First-principles data

When the (110) surface of RuSbAs [Pmn21] is calculated with r2SCAN (remark: on (110), nearest to Ru), the ΔE‡_diss(H₂*, r²SCAN) is 0.12 eV, the r2SCAN energy of H₂ fragments coadsorbed on neighboring sites is -0.53 eV and the DFT-r2SCAN transition-state energy for bond cleavage in H₂ is -0.52 eV. When Si [P2/m] is calculated with r2SCAN, the crystal density is 2.18 g/cm3, the signed distance to the hull of all other phases (positive above) is 98 meV per atom and the crystal binding energy relative to isolated atoms is 4.57 eV atom⁻¹. When Si (Fd-3m) is measured, the density is 2.33 g/cm³ (bulk) and the cohesive energy is 4.62 eV per atom. We ran r2SCAN+U on Co₄B₆O₁₃ [No. 217] and found that its total magnetic moment per atom is 0.00 μB/atom. We ran r2SCAN on the (0001) surface of TaNb2AuC2S [P3m1] and found that its E_ad (intact H₂O, r2SCAN) is -0.27 eV.